DFT results

Calculations on In substituting for Sn in SnGeSiN4 in Cc (1 in 4) with GGA-PBEsol yield a cell length a of 6.878 Å, a lattice constant b of 9.977 Å, a unit cell dimension c of 5.952 Å, an average of the 4 shortest interatomic distances from the doping site of 2.051 Å and a relative variation of the volume per atom of 0.849 %.
With DFT-LDA, we obtain for W replacing Mo (site 2 of 2) in hexagonal molybdenum mononitride (MoN) in P63/mmc (1/16 substitution) a cell length a of 2.822 Å, a unit cell dimension c of 11.26 Å, an average of the 6 shortest interatomic distances from the doping site of 2.175 Å and a relative variation of the volume per atom of 0.120 %.